Calculations on an O atom (neighbours In at 2.11 Å (which has 5 O), In at 2.14 Å (5 O), In at 2.26 Å (5 O)) in a-InGaZnO4 (low density, 4.75 g/cc) (melt-quench model no. 1, without defects, 1 eV smearing, energy calibration from the experimental ZnO peak position) with r²SCAN with a full core hole (remark: such values missed their lab check; a learned potential made the glass) yield an O K-edge absorption onset at a cross section of 0.25 Mb of 530.78 eV, an O K-edge XAS intensity-weighted average energy (IWAE, 528–548 eV) of 537.91 eV, an E_peak (O K-edge XAS, peak 1 of 3) of 532.0 eV, an energy of the 2nd of 3 peaks in the O K-edge XANES of 534.1 eV and an O K-edge XANES peak position (peak 3 of 3) of 538.3 eV.
With r²SCAN+rVV10, we obtain for a gain peak (mostly the bend of NH bonded to two Si) in the infrared difference spectrum (after less before, reacting groups only, field normal to the surface, 20 cm-1 line width) of the step N-H* + Hf(NMe2)4 → N-Hf(NMe2)3* + HNMe2 on β-Si3N4(0001) with NH2 and NH coverages of 6.0 and 6.0 nm⁻² (lateral cell size 1.5 nm²) (remark: such values missed their lab check in r2SCAN+rVV10; the product may have lower forms) a wave number (harmonic) of 1158 cm-1.
Calculations on the reaction Sb (adatom) + As (top layer) → Sb (top layer) + As (adatom) (an adatom's exchange into the top layer) on unpassivated clean AlAs(110) surface (1.36 nm² slab cell) with r²SCAN+rVV10 (remark: not checked against measurements) yield a Δ_rE of 0.59 eV.
With optB88-vdW, we obtain for clean C54-TiSi2(001) with adsorbed CH2 (coverage 0.64 × 10¹⁴ cm⁻², molecular state) (remark: the thin slab distorts; the surface is metastable, as it has a lower form) a minimum C-Si distance between adsorbate C and surface Si of 1.95 Å.
Calculations on an O dangling bond (backed by one Ge) near the interface of GeO2 on Ge(001) (5.0 Å into the amorphous GeO2 from interface 2, total charge 0, reaction: O-H + H′2 → O-H′ + HH′) with r²SCAN+rVV10 (remark: one path at one site in one model; not checked against measurements) yield an E_TS − E_IS of 2.77 eV, an E_TS − E_FS of 2.77 eV and a reaction energy of 0.00 eV.
Calculations on CH3CH(CH)NCHCNC(CH2)CH2(a) → CH3CH(C)NCHCNC(CH2)CH2(a) + H(a) on the Ni(111) facet with r²SCAN+rVV10//rev-vdW-DF2 (remark: not checked against measurements; its magnetic state may differ from rev-vdW-DF2's) yield a reaction energy relative to isolated adsorbed species, without coadsorbate interactions of 0.04 eV.
With rev-vdW-DF2, we obtain for surface-bound MoO2Cl2 on silicon-terminated Mo5Si3(110) (remark: this method missed its lab check on binding energies) a Gibbs adsorption energy within the harmonic approximation at 200 °C and 10 Pa of -1.15 eV, a Gibbs adsorption energy within the harmonic approximation at 300 °C and 10 Pa of -0.84 eV and a Gibbs adsorption energy within the harmonic approximation at 400 °C and 10 Pa of -0.54 eV.
With DD-r²SCAN, we obtain for a palladium-for-silicon substitution in zincblende SiGe (F-43m) (ordered alloy, total magnetic moment 1 μB for q = -1 and 0 μB for q = -2) (remark: the spin is unsure) a double acceptor level (1−/2−) above E_v of 1.05 eV and a double acceptor level (1−/2−) below E_c of 0.05 eV.
Calculations on an oxygen-site vacancy next to a nitrogen-for-oxygen substitution in rutile germanium oxide (global-minimum configuration found for each charge state) with r²SCAN (remark: not checked against measurements) yield a lowest of the three principal elastic dipole components, charge -1, Fermi level pinned to the VBM (positive = lattice dilation) of -0.7 eV, an intermediate principal value of the elastic dipole tensor (positive = expansive) for charge state -1, Fermi level at the VBM of 6.7 eV and a maximum principal elastic dipole, charge -1, E_F − E_VBM = 0 (positive for expansion) of 10.3 eV.
With ωB97M-V//ωB97X-D3(BJ), we obtain for gaseous Co(OAc) (name: (acetato)cobalt) a ground-state spin multiplicity (2S + 1) of 3.
Calculations on trichloro(cyclopentadienyl)hafnium adsorbed on a full inhibitor layer of (dimethylamino)trimethylsilane (bound by SiMe3(NMe2) + H* → SiC3H9* + C2H7N; 2.8 per nm²) on amorphous SiO2 surface with an OH density of 4.1 nm⁻² (supercell area 1.45 nm², p_gas = 10 Pa) with transition-state theory on ωB97M-V//r²SCAN+rVV10 (remark: not checked against measurements; one patch of a glass that a learned potential made; the slab has a lower form; with estimated vibrations) yield a base-10 logarithm of the equilibrium fractional coverage of the intact adsorbate at 250 °C, without reactions of -8.2.
With LDA, we obtain for the wurtzite polymorph of GaN with 4.17 vacancies per 100 cation sites charge-balanced by 4.17 vacancies per 100 N sites (fully relaxed Ga46N46 supercell) (remark: not checked against measurements) a longitudinal sound velocity v_33^D of 7.50 km/s.